First-principles data

Formula & Case & Method & Remark & Stable charge across the gap of bixbyite In2O3 [e] \\
\hline
O vacancy with 2 added F atoms near the amorphous Al₂O₃/bixbyite In₂O₃(001) interface & distance from interface 1 into the amorphous Al₂O₃: 0.1 Å & HSE06 & one site in one model; shallow levels aren't counted & 0.00 \\